DFT results

| Compound | Space group | Theory | Remark | net magnetization [Bohr magnetons per atom] | measured |
|---|---|---|---|---|---|
| Rb2Ca3Bi2O9 | R32 | r2SCAN0 | - | 0.00 | - |
| CsW6O16F5 | P1 | HSE06+D3 | - | 0.00 | - |
| Sr8ZnIn14GeSe16S16 | Pm | HSEsol | - | 0.00 | - |
| Cr3Te4 | I-43m | r2SCAN | - | 1.43 | Cr3Te4 (monoclinic, C2/m): saturation moment per atom 0.986 μB |
| Hg2GeTe3Se | P-4 | r2SCAN | - | 0.00 | - |
| Gd4NiHf2O12 | P1 | r2SCAN | the magnetic order is undecided | 0.00 | - |
| PbCd2Br6 | R-3m | r2SCAN+rVV10 | - | 0.00 | - |
| K2Zn13S14 | P-4m2 | r2SCAN | - | 0.00 | - |